Calculations on a complex of a carbon antisite on the silicon site and a substitutional vanadium impurity at the silicon site in 4H-SiC (4H polytype, q = -1, S = 1, Si(k)–Si(k) sites, near-C1 symmetry) with r2SCAN on HSE06 geometries yield a net spin magnetization summed over all C sites of 0.05 electrons, a net spin magnetization summed over all Si sites of 0.15 electrons and a net spin magnetization summed over all V sites of 1.80 electrons.